When a Cu2HgSnTe3Se(010) slab [Cm, No. 8] is calculated with r2SCAN+rVV10, the surface energy per unit area is 0.47 J/m^2.

We ran r2SCAN on Pt5Zn6 [Immm] and found that its incompressibility is 163 GPa.